Q: What does DFT-LDA give for Mg5S3Se2 (I-4m2)?
A: The CBM effective mass is 0.21 m₀.

Q: What does DFT (PBE) give for YInSi2O7 (C2) (-1% [001] uniaxial strain)?
A: The CBM effective mass is 0.47 m₀.

Q: What does DFT-LDA give for Li2LuCl5 (I4/m) (-2.25% [110] uniaxial strain) (remark: doubtful)?
A: The CBM effective mass is 1.05 m₀.

Q: What does DFT (PBE) give for CdSnO3 (C2/m)?
A: The CBM effective mass is 0.14 m₀.

Task: estimate the PBE+D3 result for HgSnS3 (R-3).
Answer: CBM effective mass 0.08 m₀

Task: estimate the vdW-DF-C09 result for Ge2SbScS5 (P3m1).
Answer: CBM effective mass 0.72 m₀

Task: estimate the DFT (PBEsol) result for Mg3Cd5O8 (Pm).
Answer: CBM effective mass 0.16 m₀

Task: estimate the DFT (PBEsol) result for Si3Ge3N8 (Cc).
Answer: CBM effective mass 0.38 m₀